DFT results

PBEsol gives cubic Tl3TaSe4 (space group I-43m) (remark: without LO-TO splitting) a top zone-centre optical mode of 273 1/cm.